Calculated properties

BiScBa<sub>2</sub>O<sub>6</sub> (#148), +1% (0001) biaxial strain by HSE06 => calculated direct gap E<sub>g</sub>,dir 3.547 eV
AlIn<sub>2</sub>N<sub>3</sub> (#156), pressurized to 10 GPa by r²SCAN => ΔV/V<sub>0</sub> -5.487 %
Zn<sub>3</sub>MgSe<sub>4</sub> (#156) by GW (G₀W₀@r²SCAN) => calculated band gap E<sub>g</sub> 2.86 eV
ZrNa<sub>2</sub>F<sub>6</sub> (#162) by HSE12 => calculated band gap E<sub>g</sub> 10.00 eV